r2SCAN+rVV10 run on Au2K3Pt (Cmcm) finished: energy of formation = -0.1 eV/atom
DFT (r2SCAN) run on CsF5Hf (P1) finished: energy of formation = -3.8 eV/atom
r2SCAN+rVV10 run on Cs2GeI6Sn (Amm2) finished: energy of formation = -1.0 eV/atom
DFT (r2SCAN) run on NbPZr (P-62m) finished: energy of formation = -1.1 eV/atom
DFT (r2SCAN) run on CaOs2Si2 (I4/mmm) finished: energy of formation = -0.6 eV/atom
DFT (r2SCAN) run on germanium antimonide (Fm-3m) finished: energy of formation = 0.2 eV/atom
hybrid DFT (HSE06) run on Ba2PbWO6 (C2/m) finished: energy of formation = -2.3 eV/atom
DFT (r2SCAN) run on CdNa2O2 (I4/mmm) finished: energy of formation = -1.3 eV/atom
DFT (r2SCAN) run on PdPtSi2 (Pmn21) finished: energy of formation = -0.6 eV/atom
DFT-PBEsol run on AlLaSi2 (P-3m1) finished: energy of formation = -0.5 eV/atom
DFT (r2SCAN) run on Ag3Sb2Br9 (P3) finished: energy of formation = -0.6 eV/atom
r2SCAN+rVV10 run on AcBO3 (R3m) finished: energy of formation = -3.4 eV/atom
DFT (r2SCAN) run on As2K2O6Ti (R-3m) finished: energy of formation = -2.1 eV/atom
DFT (r2SCAN) run on GeNTi2 (P63/mmc) finished: energy of formation = -1.3 eV/atom
DFT (r2SCAN) run on BeI4Na2 (P21) finished: energy of formation = -1.1 eV/atom
DFT (r2SCAN) run on URhC2 (Pmmn) finished: energy of formation = -0.2 eV/atom
DFT (r2SCAN) run on Co2AlGe2 (P-3m1) finished: energy of formation = -0.2 eV/atom
DFT (r2SCAN) run on Ba3H2Sn (Cmcm) finished: energy of formation = -0.7 eV/atom
r2SCAN+rVV10 run on ramsdellite titanium dioxide (Pnma) finished: energy of formation = -3.3 eV/atom; vs observed: TiO2 (phase not stated): formation enthalpy = -944.7 kJ/mol (298 K)
r2SCAN+rVV10 run on Cu2HfTe4Tl2 (P42/mcm) finished: energy of formation = -0.5 eV/atom
DFT (r2SCAN) run on B5BaGa4 (P4/mmm) finished: energy of formation = -0.3 eV/atom
r2SCAN+rVV10 run on AgAlSiTe4 (I-4) finished: energy of formation = -0.3 eV/atom
hybrid DFT (HSE06) run on antiperovskite AsMg3N (Pm-3m) finished: energy of formation = -0.8 eV/atom
DFT-PBEsol run on Ba2F2GaGe3 (P-4m2) finished: energy of formation = -1.7 eV/atom